Calculated properties

* diamond-cubic germanium, (Vac_{Ge} + C_{Ge}) complex, at the measured lattice, charge -1, spin 1/2, about Cs symmetry, nucleus: Ge with 4 Ge at 2.45 to 2.46 Å, 5.81 Å from the atom with the most spin: r2SCAN on HSE06 geometries (remark: sensitive to the k-mesh; the isotropic part lacks core polarization) isotropic ⁷³Ge hyperfine constant -3.28 MHz, ⁷³Ge dipolar hyperfine constant T (A∥ = a_iso + 2T) -0.76 MHz
* quartz-type germanium dioxide, (N_{O} + N_{O}) complex, charge +1, spin 1/2, about C1 symmetry, nucleus: Ge with 3 O at 1.72 to 1.74 Å and 1 N at 1.95 Å, 1.95 Å from the atom with the most spin: DD-PBE0 on HSE06 geometries (remark: the isotropic part lacks core polarization) isotropic ⁷³Ge hyperfine constant 10.3 MHz, ⁷³Ge dipolar hyperfine constant T (A∥ = a_iso + 2T) 0.50 MHz